{"formula": "(100) Ga₂GeO₅ surface", "sg": "P1̄, triclinic", "xc": "r²SCAN", "surface energy [J/m2]": 0.93}
{"formula": "(202̄1) Pr₂CuGa₃ surface", "sg": "P6/mmm, hexagonal", "xc": "r²SCAN", "surface energy [J/m2]": 1.06}